Simulation summary

With r2SCAN, we obtain for Zn2TiZr2 [Cmmm] an unsigned quadrupole coupling constant (QCC) of Ti of 8.87 MHz, a highest Ti NQR frequency of 1.87 MHz, a zinc electric field gradient (V_zz) of 6.96 ×10²¹ V/m², a η of the EFG at Zn of 0.05, an unsigned quadrupole coupling constant (QCC) of Zn of 20.5 MHz and a highest Zn NQR frequency of 6.16 MHz.
Calculations on ordered Hf0.5Ti0.5B2 [Immm] with r2SCAN yield an unsigned quadrupole coupling constant (QCC) of Ti of 14.9 MHz, a highest Ti NQR frequency of 3.19 MHz, a boron electric field gradient (V_zz) of 0.27 ×10²¹ V/m², a η of the EFG at B of 0.32, an unsigned quadrupole coupling constant (QCC) of B of 0.270 MHz and a highest B NQR frequency of 0.137 MHz.
Calculations on EuKO2 [P63/mmc] with r2SCAN yield an unsigned quadrupole coupling constant (QCC) of O of 0.931 MHz and a highest O NQR frequency of 0.279 MHz.
Calculations on GaPdEr [Pnma] with r2SCAN yield an unsigned quadrupole coupling constant (QCC) of Ga of 31.7 MHz and a highest Ga NQR frequency of 15.9 MHz.